[r2SCAN+rVV10] U₃SrCs₂S₈ [#160]: hole mass (in the ab plane) = 4.7 m_e
[r2SCAN+U] WRb₂F₇ [#31]: hole mass (along a) = 18 m_e, hole mass (along c) = 18 m_e
[r2SCAN+rVV10] KPbAsF6 [P3]: hole mass (in the ab plane) = 4.5 m_e, hole mass (along c) = 3.5 m_e
[r2SCAN] PbLi₈O₆ [#148]: hole mass (in the ab plane) = 2.0 m_e, hole mass (along c) = 5.1 m_e
[r2SCAN+rVV10] C₁₅H₈ClFO₂ [#2]: hole mass (at 19° from the normal to the ac plane) = 3.5 m_e, hole mass (at 17° from a) = 5.1 m_e
[r2SCAN] Y2Ag2US6 [C2/m]: hole mass (at 2° from a) = 4.9 m_e, hole mass (at 2° from the normal to the ab plane) = 10 m_e, hole mass (along b) = 14 m_e
[r2SCAN] chalcopyrite MgGeP₂: hole mass (in the ab plane) = 0.61 m_e, hole mass (along c) = 0.35 m_e
[r2SCAN+U] CoAgPO₄ [#82]: hole mass (in the ab plane) = 2.7 m_e, hole mass (along c) = 5.0 m_e
[r2SCAN] TlH₃F₄ [#167]: hole mass (in the ab plane) = 2.4 m_e, hole mass (along c) = 1.2 m_e
[r2SCAN+rVV10] Np₃YRb₄S₈ [#166]: hole mass (in the ab plane) = 1.0 m_e, hole mass (along c) = 17 m_e
[r2SCAN] Ag₂Mg₃As₃O₁₂ [#15]: hole mass (at 5° from c) = 2.4 m_e, hole mass (at 5° from the normal to the bc plane) = 9.5 m_e
[r2SCAN] PuInSc₂O₈ [#65]: hole mass (along c) = 1.6 m_e, hole mass (along a) = 2.4 m_e, hole mass (along b) = 8.7 m_e
[r2SCAN+U] Ca₂CrO₇P [#8]: hole mass (at 21° from [101]) = 3.5 m_e, hole mass (along b) = 3.9 m_e, hole mass (along [10−1]) = 13 m_e
[r2SCAN] TcK₂F₆ [#136]: hole mass (in the ab plane) = 34 m_e
[r2SCAN] PuIn₂MnO₈ [#65]: hole mass (along c) = 0.79 m_e, hole mass (along b) = 2.6 m_e, hole mass (along a) = 7.2 m_e
[r2SCAN] Er₂O₂CN₂ [#164]: hole mass (in the ab plane) = 2.6 m_e, hole mass (along c) = 3.7 m_e
[r2SCAN+rVV10] VAtO₅ [#9]: hole mass (at 10° from a) = 1.7 m_e, hole mass (at 10° from the normal to the ab plane) = 3.6 m_e, hole mass (along b) = 7.4 m_e
[r2SCAN] AgSO₃ [#14]: hole mass (at 3° from the normal to the bc plane) = 4.7 m_e, hole mass (along b) = 5.0 m_e, hole mass (at 3° from c) = 13 m_e
[r2SCAN+U] FeNiFrF₆ [#74]: hole mass (along a) = 1.1 m_e, hole mass (along b) = 17 m_e, hole mass (along c) = 37 m_e
[r2SCAN] Ba₂Ta₆O₂₁Te₂ [#12]: hole mass (along a) = 2.0 m_e, hole mass (along b) = 4.9 m_e
[r2SCAN] CaRbAsO₄ [#63]: hole mass (along c) = 1.1 m_e, hole mass (along b) = 19 m_e
[r2SCAN+rVV10] Ca₂BaSbAs [#99]: hole mass (in the ab plane) = 1.5 m_e, hole mass (along c) = 1.9 m_e
[r2SCAN] HoK₃Si₂O₇ [#193]: hole mass (in the ab plane) = 1.6 m_e, hole mass (along c) = 9.7 m_e
[r2SCAN+rVV10] InTbCaBr₆ [#163]: hole mass (in the ab plane) = 0.83 m_e, hole mass (along c) = 0.72 m_e